Calculated properties

Q: What does LDA+U give for Sr4Ru2WO12 (space group R-3)?
A: The twist of the spin spiral, by the generalised Bloch theorem is 223 ° per nm.

Q: What does r2SCAN+rVV10 give for YIF8 (space group No. 4)?
A: The formation energy is -2.78 eV per atom.